IrRbO<sub>3</sub> (P6<sub>3</sub>/mmc) | DFT (r2SCAN) | formation enthalpy: -1.15 eV atom⁻¹
BeSi<sub>2</sub>CN<sub>2</sub> (I-4m2), vanadium at the Be position | the study of a defect (r2SCAN, against HSE06's band edges) | E<sub>f</sub>(defect) at E<sub>F</sub> = (E<sub>V</sub> + E<sub>C</sub>)/2 for the most favorable chemical potentials: 1.66 eV
In<sub>6</sub>AgRh<sub>5</sub>(113) surface (Pmmm) | r2SCAN+rVV10 | electron work function: 4.70 eV
Hf<sub>5</sub>ThN<sub>8</sub>(100) surface (P4<sub>3</sub>32) | DFT (r2SCAN) (remark: may be polar) | surface energy σ: 1.90 J/m2